Simulation summary

Formula, Case, Functional, Remark, Isotropic ⁶⁷Zn hyperfine coupling constant [MHz], Principal ⁶⁷Zn hyperfine coupling constant of smallest magnitude [MHz], Intermediate-magnitude principal value of the ⁶⁷Zn hyperfine tensor [MHz], ⁶⁷Zn hyperfine principal value (largest in magnitude) [MHz]
a-GaZnO (Ga:Zn = 1:5), "Zn atom (neighbours O at 1.90, 1.93, 1.98 and 2.02 Å; nearest metal Zn at 2.73 Å; 4.25 Å from the defect) at an O vacancy (charge +1; the missing O was bonded to 1 Ga and 3 Zn; nearest metals Ga at 1.7 Å, Zn at 1.8 Å, Zn at 2.8 Å, Zn at 2.8 Å and Zn at 3.1 Å)", LAK on r2SCAN geometries, not checked against measurements; a learned potential made the glass; the isotropic part lacks core polarization; this form is never the stable one in HSE06, 17.8, 16.7, 16.9, 20.0
amorphous In-Ga-Zn oxide (In:Ga:Zn = 5:1:6), "Zn atom (neighbours O at 1.95, 2.07 and 2.17 Å; H at 1.65 Å; nearest metal Zn at 2.80 Å; 1.65 Å from the defect) at an O vacancy holding one H (charge 0; as H on metal; the missing O was bonded to 1 In and 3 Zn; nearest metals Zn at 1.9 Å, Zn at 2.0 Å, In at 2.2 Å, Zn at 2.2 Å and Zn at 3.1 Å)", LAK on r2SCAN geometries, not checked against measurements; a learned potential made the glass; it may ionize in a larger cell; the isotropic part lacks core polarization; this form is never the stable one in HSE06, 113, 104, 105, 128
amorphous indium gallium zinc oxide with an atomic ratio of In:Ga:Zn = 1:1:4, "Zn atom (neighbours O at 1.89, 1.95 and 1.99 Å; nearest metal Zn at 2.89 Å; 1.95 Å from the defect) at an O vacancy (charge +1; the missing O was bonded to 1 In and 3 Zn; nearest metals Zn at 1.7 Å, Zn at 1.9 Å, In at 2.1 Å, Zn at 2.5 Å and Ga at 3.6 Å)", r2SCAN meta-GGA, not checked against measurements; a learned potential made the glass; it may ionize in a larger cell; the isotropic part lacks core polarization; this form is never the stable one in HSE06, 86.0, 79.0, 82.0, 96.0
amorphous indium gallium zinc oxide with an atomic ratio of In:Ga:Zn = 1:1:2, "Zn atom (neighbours O at 2.04, 2.09, 2.11, 2.12 and 2.17 Å; H at 1.75 Å; nearest metal In at 3.00 Å; 1.75 Å from the defect) at interstitial H (charge 0; as H on metal; nearest metals Zn at 1.7 Å, Zn at 2.3 Å, In at 2.7 Å, Ga at 2.7 Å and Zn at 3.0 Å)", HSE06 on r2SCAN geometries, a learned potential made the glass; the isotropic part lacks core polarization; this form is never the stable one in HSE06, -26.4, -8.6, -32.0, -38.7
amorphous InGaZnO4 of low density (5.53 g/cm³), "Zn atom (neighbours O at 1.82, 1.93 and 2.02 Å; nearest metal Zn at 2.54 Å; 3.91 Å from the defect) at an O vacancy holding one H (charge 0; as H on metal; the missing O was bonded to 3 In and 1 Ga; nearest metals Ga at 1.9 Å, In at 2.6 Å, In at 2.6 Å, In at 3.2 Å and Ga at 3.2 Å)", LAK on r2SCAN geometries, not checked against measurements; a learned potential made the glass; the isotropic part lacks core polarization; this form is never the stable one in HSE06, 116, 102, 105, 142
a-GaZnO (Ga:Zn = 1:1), "Zn atom (neighbours O at 1.93, 1.95, 1.95 and 2.11 Å; nearest metal Zn at 2.75 Å; 3.79 Å from the defect) at an O vacancy (charge +1; the missing O was bonded to 1 Ga and 2 Zn; nearest metals Ga at 1.6 Å, Zn at 1.8 Å, Zn at 2.3 Å, Ga at 3.1 Å and Ga at 3.5 Å)", LAK on r2SCAN geometries, not checked against measurements; a learned potential made the glass; the isotropic part lacks core polarization; this form is never the stable one in HSE06, -4.7, -4.3, -4.7, -4.9
amorphous In-Ga-Zn oxide (In:Ga:Zn = 1:3:6), "Zn atom (neighbours O at 1.89 and 1.90 Å; nearest metal Zn at 2.63 Å; 1.75 Å from the defect) with the most spin in its sphere at an O vacancy holding one H (charge 0; as H on metal; the missing O was bonded to 1 Ga and 3 Zn; nearest metals Zn at 1.6 Å, Zn at 1.7 Å, Zn at 1.8 Å, Zn at 3.5 Å and Zn at 3.5 Å)", LAK on r2SCAN geometries, not checked against measurements; a learned potential made the glass; the isotropic part lacks core polarization; this form is never the stable one in HSE06, 456, 444, 447, 477
a-InZnO (In:Zn = 1:3), "Zn atom (neighbours O at 1.89, 1.98, 2.03 and 2.06 Å; H at 1.98 Å; nearest metal Zn at 2.95 Å; 1.98 Å from the defect) at interstitial H (charge 0; as H on metal; nearest metals Zn at 1.8 Å, Zn at 2.0 Å, In at 2.3 Å, In at 3.0 Å and Zn at 3.1 Å)", r2SCAN meta-GGA, a learned potential made the glass; the structure isn't a minimum in HSE06; the isotropic part lacks core polarization; this form is never the stable one in HSE06, -33.5, -26.2, -34.2, -39.9
a-GaZnO (Ga:Zn = 1:2), "Zn atom (neighbours O at 1.87, 1.91 and 1.92 Å; nearest metal Ga at 2.84 Å; 2.53 Å from the defect) at an O vacancy holding one H (charge 0; as H on metal; the missing O was bonded to 2 Ga and 1 Zn; nearest metals Zn at 1.9 Å, Ga at 2.0 Å, Ga at 2.0 Å, Zn at 2.5 Å and Ga at 3.3 Å)", LAK on r2SCAN geometries, not checked against measurements; a learned potential made the glass; it may ionize in a larger cell; the isotropic part lacks core polarization; this form is never the stable one in HSE06, 41.0, 33.2, 34.4, 55.5
a-InZnO (In:Zn = 1:5), "Zn atom (neighbours O at 1.95, 1.95, 1.97 and 2.00 Å; nearest metal Zn at 2.77 Å; 2.76 Å from the defect) at interstitial H (charge 0; as H on metal; nearest metals Zn at 1.7 Å, Zn at 1.7 Å, Zn at 2.6 Å, Zn at 2.8 Å and Zn at 2.9 Å)", HSE06 on r2SCAN geometries, a learned potential made the glass; the isotropic part lacks core polarization; this form is never the stable one in HSE06, -5.5, -5.3, -5.5, -5.8
amorphous indium gallium zinc oxide with an atomic ratio of In:Ga:Zn = 5:1:3, "Zn atom (neighbours O at 1.94, 2.01, 2.03 and 2.14 Å; nearest metal In at 2.71 Å; 2.43 Å from the defect) at an O vacancy holding one H (charge 0; as H on metal; the missing O was bonded to 2 In, 1 Ga and 1 Zn; nearest metals Ga at 2.0 Å, In at 2.1 Å, In at 2.2 Å, Zn at 2.4 Å and In at 3.4 Å)", r2SCAN meta-GGA, not checked against measurements; a learned potential made the glass; the isotropic part lacks core polarization; this form is never the stable one in HSE06, 50.5, 41.7, 43.9, 65.8
amorphous indium gallium zinc oxide with an atomic ratio of In:Ga:Zn = 1:3:2, "Zn atom (neighbours O at 1.93, 2.05 and 2.08 Å; nearest metal Zn at 2.82 Å; 2.65 Å from the defect) with the most spin in its sphere at an O vacancy holding one H (charge 0; as H on metal; the missing O was bonded to 2 Ga and 1 Zn; nearest metals Ga at 1.8 Å, Ga at 1.9 Å, Zn at 2.6 Å, Ga at 3.5 Å and Zn at 3.6 Å)", r2SCAN meta-GGA, not checked against measurements; a learned potential made the glass; the isotropic part lacks core polarization; this form is never the stable one in HSE06, 430, 419, 421, 449